Relaxed structures from a DFT study of an ordered monolayer of the phosphonic acid C10H6F17O3P (R-PO(OH)2 → RPO3H* + H*, R = 1H,1H,2H,2H-perfluorodecyl, H* on a surface anion) on bare MgO(100)

They can include metastable forms, forms that only their symmetry keeps from distorting, and reference structures, such as a clean host or a free molecule. Many lattices were held, and may come from another functional. Learned potentials proposed many of the starting structures, and made any amorphous part.

A slab (10 C, 17 F, 6 H, 12 Mg, 15 O and 1 P atoms), relaxed in rev-vdW-DF2 with the first 8 atoms held:
61
Lattice="2.9664 5.9328 0 -5.9328 0 0 0 0 42" pbc="T T F"
O -4.468 1.476 1
O -1.502 1.476 1
Mg -2.985 2.96 1.04
Mg -0.018 2.96 1.04
O -1.502 4.442 1
O 1.464 4.442 1
Mg -0.018 5.926 1.04
Mg 2.948 5.926 1.04
Mg -1.486 4.439 3.148
Mg 1.452 4.442 3.081
Mg -4.48 1.488 3.158
Mg -1.488 1.469 3.152
O -3.004 2.971 3.156
O -0.002 2.97 3.151
O -0.003 5.921 3.161
O 2.935 5.907 3.158
O -1.497 1.418 5.231
Mg -2.918 2.901 5.244
O -1.499 4.441 5.176
Mg -5.87 0.026 5.297
Mg -3.042 0.073 5.334
O -4.477 1.528 5.273
Mg -0.116 2.893 5.446
O 1.516 4.391 5.479
H 1.374 4.589 6.438
O 0.056 5.69 7.393
O -0.73 3.243 7.552
O -2.489 5.2 7.557
P -0.939 4.684 7.955
H -2.906 5.748 8.253
H -4.438 1.079 9.566
C -0.978 4.865 9.759
H -2.785 0.751 10.089
H -1.906 4.403 10.137
C -3.826 0.405 10.189
H -0.145 4.276 10.17
F -4.414 2.926 11.319
C -4.277 0.572 11.624
F -5.647 0.359 11.711
C -3.987 1.98 12.225
F -2.631 2.112 12.357
F -0.7 5.568 12.427
F -0.065 2.533 13.372
F 2.065 4.506 13.536
C -4.677 2.266 13.604
F -4.58 1.148 14.377
C -4.065 3.468 14.401
F -2.86 3.084 14.917
F -0.069 4.701 15.055
C 0.95 3.961 15.578
F 2.595 5.651 15.983
F 0.422 2.876 16.218
C 1.715 4.835 16.635
F -2.613 0.859 16.743
F -3.517 4.007 17.464
C 0.767 5.735 17.498
F -0.325 5.007 17.882
F -0.352 0.965 18.491
C -1.537 0.383 18.789
F -2.359 1.317 19.318
F 1.632 5.351 19.71
